Calculated properties

Task: estimate the PBEsol result for a neutral Ca vacancy defect in Mg4CaO5 [R-3m] (40-atom cell, chemical potentials of the pure elements).
Answer: formation energy E_f 7.68 eV

Q: What does SevenNet-l3i5+D3(BJ) (machine-learned potential) give for a neutral Nb-on-Ta antisite (site 1 of 2) in Ta3NbN4 [Cmm2] (32-atom cell, from the pure elements)?
A: The formation energy E_f is 0.15 eV.

Q: What does LDA give for a neutral Co vacancy defect (site 2 of 2) in Co6MoTa [P-6m2] (24-atom cell, chemical potentials of the pure elements) (remark: doubtful: it includes the strain energy of another functional's geometry)?
A: The formation energy E_f is 2.42 eV.

Task: estimate the PBEsol result for a neutral N vacancy defect (site 1 of 5) in Al6N5P [P3m1] (36-atom cell, chemical potentials of the pure elements).
Answer: formation energy E_f 5.33 eV

Q: What does SCAN give for a neutral interstitial Cu atom in TiSi3C4 [R3m] (32-atom cell, chemical potentials of the pure elements) (remark: doubtful: it includes the strain energy of another functional's geometry)?
A: The formation energy E_f is 3.11 eV.

Q: What does r²SCAN+rVV10 give for a neutral Si-on-W antisite (next to 2 Ge and 8 Si) in W2GeSi3 [Pm] (24-atom cell, from the pure elements) (remark: doubtful: it includes the strain energy of another functional's geometry)?
A: The formation energy E_f is 5.11 eV.

Task: estimate the PBE result for a neutral Si vacancy in Si2N2O [Cmc21] (30-atom cell, from the pure elements).
Answer: formation energy E_f 12.57 eV

Task: estimate the MACE-MPA-0+D3(BJ) (machine-learned potential) result for a neutral interstitial Cu atom in wurtzite CdO (O-rich environment, 36 atoms per supercell).
Answer: formation energy E_f 1.14 eV

Q: What does r2SCAN give for a neutral O vacancy defect (next to 2 Ir and 1 W) in Ir2TiWO8 [Immm] (24-atom cell, chemical potentials of the pure elements)?
A: The formation energy E_f is 4.25 eV.

Task: estimate the r²SCAN+D3(BJ) result for a neutral H interstitial in YNbO4 [P2/c] (24-atom cell, from the pure elements) (remark: doubtful: it includes the strain energy of another functional's geometry).
Answer: formation energy E_f 1.82 eV

Task: estimate the revTPSS result for a neutral Li vacancy (site 2 of 2) in Li3Sb [Pm-3m] (32-atom cell, Li-rich) (remark: doubtful: it includes the strain energy of another functional's geometry).
Answer: formation energy E_f 1.09 eV

Q: What does PET-OMat-S (machine-learned potential) give for a neutral Pt vacancy defect (site 1 of 3) in PdPt3Si4 [Pm] (32-atom cell, chemical potentials of the pure elements)?
A: The formation energy E_f is 1.83 eV.

Task: estimate the WC result for neutral antisite Cd on the Zn sublattice (site 1 of 2) in Zn2CdMg3O6 [P3m1] (36-atom cell, chemical potentials of the pure elements) (remark: doubtful: it includes the strain energy of another functional's geometry).
Answer: formation energy E_f 1.02 eV

Q: What does PBE+D3(BJ) give for a neutral interstitial Cu atom in SnVSe4 [P2/m] (24-atom cell, chemical potentials of the pure elements)?
A: The formation energy E_f is -0.26 eV.

Q: What does PBE give for a neutral Zn vacancy in ZnAl2O4 spinel [Fd-3m] (28-atom cell, from the pure elements)?
A: The formation energy E_f is 6.09 eV.

Q: What does PET-OMat-S+D3(BJ) (machine-learned potential) give for a neutral S vacancy (site 2 of 3) in TiSnS3Se [P3m1] (24-atom cell, from the pure elements)?
A: The formation energy E_f is 2.92 eV.